crystal, space group, system, method, remark, result
vacuum-separated Hf0.5Zr0.5O2 (111) slab containing 4 cation layers and constructed from the monoclinic structure (space group P21/c), -, "clean surfaces, Hf and Zr occupying alternate lattice planes", r2SCAN+rVV10, not checked against measurements, "mean cation Bader charge in cation layer 1 (counted from the surface, mean of both faces) 2.63 e; mean cation Bader charge in cation layer 2 (counted from the surface, mean of both faces) 2.66 e"
InGaZnO4, P2/m, "Ag on Ga's site, with its cations ordered, net spin 1 μB at charge -1 and 0 μB at charge -2", HISS + one-dimensional multiphonon theory with HSE06 coupling, "other routes probably dominate; depends on where the coupling is taken; such values missed their lab check badly, and real capture can be far faster", direct multiphonon capture cross-section at 300 K (hole capture at charge -2) 7.4e-21 cm²
diamond cubic silicon, "Fd-3m, No. 227", "(Li_i–Ge_Si) defect complex, charge +1, atom: Ge with 4 Si at 2.38 to 2.44 Å and 1 Li at 2.44 Å, part of the defect", r2SCAN ΔSCF, such values missed their lab check; one k-point can split like atoms by about 0.3 eV, core-level Ge 2p binding-energy shift (relative to Ge on Si's site at charge 0) 0.51 eV; initial-state part of the Ge 2p shift (relative to Ge on Si's site at charge 0) 0.54 eV; final-state (screening) part of the Ge 2p shift (relative to Ge on Si's site at charge 0) -0.03 eV
bare Ru(0001), -, "(1-ethyl-1,4-cyclohexadiene)(ethylbenzene)ruthenium adsorbed on a full inhibitor layer of pyridine (bound by pyridine → pyridine*; 2.5 per nm²), less one molecule per cell,, 1.57 nm² cell", transition-state theory on rev-vdW-DF2//r2SCAN+rVV10, not checked against measurements; with estimated vibrations, Arrhenius activation energy of molecular desorption (250 °C) 1.33 eV; log10 of the rate constant of molecular desorption in s⁻¹ (150 °C) 2.8; log10 of the rate constant of molecular desorption in s⁻¹ (250 °C) 5.8; log10 of the rate constant of molecular desorption in s⁻¹ (350 °C) 7.8
C (carbon), "Fd-3m, No. 227", "Ni_C, total magnetic moment 1 μB for q = +1 and 2 μB for q = 0", DD-r2SCAN, "the spin is unsure; from an extrapolated curve; such barriers missed their lab check, and real ones can be far lower", classical capture barrier from the configuration-coordinate curves (hole capture at charge 0) 2.21 eV
monoclinic hafnia, "P2_1/c, No. 14", "vacancy-assisted diffusion of substitutional N on O sites, path: the lowest for long-range travel along one line, charge -1", HSE06, a rival form or path lies close; not checked against measurements, migration volume (positive if pressure raises the barrier) -1.4 Å³; slope of the migration barrier with tensile biaxial strain in the (001) plane -5 meV/%; slope of the migration barrier with tensile strain under uniaxial stress along [100] 6 meV/%
Cu, Fm-3m, "step along [1-12] on the (110) surface, unreconstructed, one layer high, from the vicinal (13 11 -1) surface with terraces 12.4 Å wide", LDA on rescaled PBEsol geometries, the same calculation in r2SCAN+rVV10 missed its lab check, step formation energy per period 175 meV; step formation energy per length 40.6 meV/Å
the reaction Co(CO)4(g) + 2/3 Si3H8(g) → CoSi2(s) + 4 CO(g) + 8/3 H2(g), -, -, RPBE//rev-vdW-DF2, "this method missed its lab check, putting depositions too far uphill", electronic reaction energy 0.81 eV; reaction free energy with each gas at 1 bar (200 °C) -2.22 eV; reaction free energy with each gas at 1 bar (300 °C) -2.78 eV; reaction free energy with each gas at 1 bar (400 °C) -3.35 eV
rutile stannic oxide, "P4_2/mnm, No. 136", As_O, HSE06, a further charge may be stable; not checked against measurements, highest stable charge 5 e
gas-phase reaction HF + Si(NH2)(OSiH3)3 → NH3 + SiF(OSiH3)3, -, second reactant: a molecular model of an amino group on oxide; surface modeled: silicon oxynitride, ωB97M-V//ωB97X-D3(BJ), not checked against measurements, "activation enthalpy at 298 K (from separated reactants, singlet path) 4.6 kJ/mol"
HCl* → Cl* + H* on Al/Sc-terminated Al3Sc(111), -, -, r2SCAN+rVV10//rev-vdW-DF2, not checked against measurements, reaction energy (each species adsorbed separately) -1.91 eV
"reaction W(CH3)6(g) + 2 SiH2I2(g) → WSi2(s) + 6 CH3(g) + 4 HI(g), per W(CH3)6 consumed", -, -, r2SCAN+rVV10//rev-vdW-DF2, "this method missed its lab check, putting depositions too far uphill", electronic reaction energy 8.03 eV; reaction free energy with each gas at 1 bar (200 °C) 2.52 eV; reaction free energy with each gas at 1 bar (300 °C) 1.53 eV; reaction free energy with each gas at 1 bar (400 °C) 0.55 eV